DFT results

A sheet of GeS (-1.5% uniaxial strain along a shortest lattice vector) was studied in PBE (remark: doubtful), where its unit cell dimension b equals 4.615 angstrom.

A sheet of Mo2S3Se was studied in MACE-MPA-0 (machine-learned potential), where its in-plane ⟨Y_2D⟩ equals 137.8 N/m.